crystal	symmetry	system	functional	remark	energy barrier to diffusion parallel to the (001) plane uncorrected for zero-point vibrations [eV]	energy barrier to diffusion parallel to the (001) plane with zero-point vibrational energy from r2SCAN [eV]
trigonal Ta2N	P-31m	migration of the C interstitial, at the energy minimum C displaces one N atom and sits on its lattice site	RPBE on rescaled r2SCAN geometries	not checked against measurements; the lowest interstitial has a host atom off its site, which may take a high barrier to reach; in the undisturbed crystal it would dissolve less, bind to vacancies more strongly and perhaps move faster; reaching this path from the most stable site may cost more	3.08	3.04